DFT results

DFT-PBEsol predicts that the point defect N_O (site 3 of 3) in SrSm2Al2O7 (I4/mmm) (14.3% N doping) has a total magnetic moment per cell of 9 μB and a highest spin magnetic moment among all atomic sites of 4.890 μB.